[rev-vdW-DF2] surface reaction TaCl3(a) → TaCl2(a) + Cl(a) on the N termination of ε-TaN(10-11): breaking Ta-Cl bond distance at the TS = 3.25 Å, absolute value of the transition-state imaginary frequency, frozen slab = 76 cm⁻¹, q_ads(TS), net Bader charge = -0.24 e, ZPE correction to the forward barrier = -0.01 eV